DFT results

We ran DFT (r2SCAN) on orthorhombic intermetallic Fe5Co3 (Cmmm, No. 65) and found that its volume is 11.4 Å³ per atom.

When Ti2ZnIn (I4/mmm) is calculated with DFT (r2SCAN), the permittivity at 633 nm (ε1) is 2.3 and the permittivity at 633 nm (ε2) is 19.

When orthorhombic intermetallic CaY5In6 (Immm, No. 71) is calculated with DFT (r2SCAN), the field gradient Vzz (Ca) is -0.43 ×10²¹ V/m², the field gradient's asymmetry (Ca) is 0.70, the quadrupole coupling size (Ca) is 0.429 MHz and the highest NQR line (Ca) is 0.087 MHz.

When tetragonal MoFeSbO6 (P42nm, No. 102) is calculated with r²SCAN+U, the electrons per atom (filled shells, Sb 5p) is 1.0, the band centre from the valence band top (filled shells, Sb 5p) is -6.66 eV, the electrons per atom (filled shells, O 2p) is 5.0 and the band centre from the valence band top (filled shells, O 2p) is -4.45 eV.

When Sc5Pd4Sn (P4/mmm) is calculated with DFT (r2SCAN), the mean Bader charge (Sc) is 1.55 e, the mean Bader charge (Pd) is -1.63 e and the mean Bader charge (Sn) is -1.25 e.

We ran DFT (r2SCAN) on tetragonal intermetallic CrAu3 (I4/mmm, No. 139) and found that its electrons per atom (filled shells, Cr 3d) is 5.0, its band centre from the Fermi level (filled shells, Cr 3d) is -1.60 eV, its electrons per atom (filled shells, Au 5d) is 9.7 and its band centre from the Fermi level (filled shells, Au 5d) is -4.71 eV.

We ran DFT (r2SCAN) on argyrodite Li6O5PCl and found that its mean Bader basin volume (Li) is 3.2 Å³, its mean Bader basin volume (P) is 2.7 Å³, its mean Bader basin volume (O) is 16.9 Å³ and its mean Bader basin volume (Cl) is 31.9 Å³.

When orthorhombic Mg2O2F5 (Cmmm, No. 65) is calculated with r²SCAN shifted to the HSE06 gap, the theoretical onset above band gap is 0.03 eV, the onset of direct absorption at 10 per μm is 2.46 eV, the direct absorption at 589 nm is 0.00 per μm and the efficiency of an ideal solar cell 0.5 μm thick by direct absorption is 17.1 %.

When orthorhombic intermetallic Cs2RbGaBi2 (Ibam, No. 72) is calculated with r²SCAN shifted to the HSE06 gap + spin-orbit coupling, the theoretical onset above band gap is 0.05 eV, the onset of direct absorption at 10 per μm is 1.21 eV, the direct absorption at 589 nm is 24 per μm and the efficiency of an ideal solar cell 0.5 μm thick by direct absorption is 5.8 %.

When Rb2KSbF6 (R3) is calculated with DFT (r2SCAN), the electrons per atom (filled shells, Sb 5p) is 1.2, the band centre from the valence band top (filled shells, Sb 5p) is -4.58 eV, the electrons per atom (filled shells, F 2p) is 5.7 and the band centre from the valence band top (filled shells, F 2p) is -3.31 eV.

When trigonal barium iron rhodium oxide Ba4FeRh2O9 (P321, No. 150) is calculated with r²SCAN+U, the volume is 15.1 Å³ per atom.

We ran DFT (r2SCAN) on Heusler Ni2TiGa (Fm-3m) and found that its theoretical band gap is 0.00 eV.

When monoclinic LiBH2 (Cm, No. 8) is calculated with hybrid DFT (HSE06), the theoretical band gap is 3.43 eV.

When tetragonal intermetallic Fe4Zn3 (I4/mmm, No. 139) is calculated with DFT (r2SCAN), the states at the Fermi level is 0.55 per eV per atom.

When orthorhombic ordered Sc3.5In1.5N (Cmmm, No. 65) is calculated with DFT (r2SCAN), the absorption of a small sphere in water (400 to 700 nm) is 14 μm²/μm³ and the absorption of a small sphere in water (700 to 1350 nm) is 4.2 μm²/μm³.

When TlPbPmBr6 (P-31c) is calculated with r²SCAN+rVV10, the nearest neighbours (Pm–Br) is 2.88 Å, the nearest neighbours (Pb–Br) is 3.02 Å and the nearest neighbours (Tl–Br) is 3.27 Å.